Crystal & Symmetry & Case & Functional & Spin-up minus spin-down electron count in the atom's Voronoi cell [electrons] \\
\hline
beta-Si3N4 & P63/m & Al on Si's site next to a vacancy of N, charge -1, spin 1/2, on the N site with 3 Si at a mean 1.73 Å, about Cs symmetry, nucleus: Si with 3 N at 1.75 to 1.76 Å, 3.02 Å from the atom with the most spin & DD-PBE0 on HSE06 geometries & 0.264 \\